Simulation summary

According to r²SCAN, CCa4OPb2Y2 (110) (P4/mmm) has a surface energy γ of 1.09 J m⁻².
At the r2SCAN with independent particles and HSE06's gap, at 355 nm level, BaWO3F2 (P21) (gap: HSE06, wavelength: 355, thickness: 500) shows a real part of the refractive index at 355 nm (provided the direct gap exceeds the photon energy) of 1.90 and a double refraction at 355 nm (if that is longer than the direct-gap wavelength) of 0.152.
At the r²SCAN level, Li2MgNb2O8Ta2 (Pm) shows a clamped-ion permittivity ε∞ computed with the r2SCAN functional of 7.84.
At the r²SCAN level, SrPd2Sn (R-3m) shows an α²F-weighted log-average phonon energy from r2SCAN of 8.8 meV, an intrinsic London penetration depth calculated with r²SCAN of 38 nm, a ξ_clean (r²SCAN) of 7178 nm and a r2SCAN product λ⟨ω²⟩ of EPC constant and mean square phonon frequency of 46 meV².
According to r2SCANh, BMoO4 (I41/amd) has a formation enthalpy of -2.22 eV/atom.
According to r²SCAN, N2ScTi (Fd-3m) has a width of the transparency window above the lowest plasmon of 0.00 eV, a width of the spectral range with hyperbolic behavior of 0.00 eV, a CIE 1976 a,b chroma of 7, a CIE L* of 51, a CIELAB a* of -7 and a yellowness (b*) of 0.0.
According to r²SCAN, CuPd5Zn3 (I4mm) has a net magnetic moment μ of 0.00 μB/atom.
According to HSE06, Na3CrF6 (R-3) has a frequency of the highest optical mode at Γ calculated with the HSE06 hybrid functional, neglecting LO–TO splitting of 542 cm⁻¹, a HSE06 integrated intensity of the strongest infrared band of 837 km/mol per formula unit, a summed intensity of all IR-active modes per unit volume with the HSE06 hybrid functional of 14.69 km/mol per Å³, a fraction of the total IR intensity in the strongest line (HSE06) of 42 % and a position of the strongest IR peak (HSE06) of 504 cm⁻¹.
According to r2SCAN+rVV10, Bi3In4 (611) (I-43d) has a surface energy γ of 0.53 J m⁻².
At the r2SCAN+rVV10 level, BeCl6ErRb (P1) (treated as non-magnetic) shows a volumetric mass density of 3.24 g/cm^3.
According to r²SCAN, AlITe (Pbca) (remark: with a line 87% as strong at 275 cm⁻¹) has a strongest IR peak position of 288 cm⁻¹.
At the r²SCAN level, scandium monocarbide (C2/c) shows a formation enthalpy of -0.56 eV/atom.
At the strained cells' levels (r2SCAN, without spin-orbit coupling) level, Ge2SSe (Pmc21) (temperature: 900, bands: hse06, carriers: electrons, doping: 19) shows a conduction-band deformation potential of 3.7 eV.
At the Boltzmann equation in r2SCAN level, BrCaCsI3Na (Pnma) (temperature: 300) shows a Tr(κL)/3 (r2SCAN, T = 300 K) of 0.36 W/(m·K), a κ_lat along the lowest-conductivity axis (T = 300 K, BTE, r²SCAN) of 0.19 W/(m·K), a r2SCAN Boltzmann-transport lattice thermal conductivity anisotropy (highest/lowest direction) at 300 K of 3.09, an average frequency-normalised phonon linewidth at 300 K (Boltzmann transport, r2SCAN) of 6.30 % and a r2SCAN BTE coherent share of κ_lat at 300 K of 31.00 %.
At the vdW-DF3-opt2 level, Ge3La2Se5Te5 (Pmn21) shows a volumetric mass density of 6.11 g/cm^3, a ΔE vs. competing phases of 40 meV per atom and a total DOS at the Fermi energy of 0.16 per eV per atom.
According to r²SCAN, Zn3Zr4 (P6/mmm) (remark: the magnetic order is undecided) has a maximum on-site magnetic moment of 0.18 μ_B, a saturation magnetization of 0.00 T, an abs((N_↑ − N_↓)/(N_↑ + N_↓)) at EF of 0.00 % and a magnetic energy difference ΔE = E_other − EFM (lowest-energy other order) of -6 meV per magnetic atom.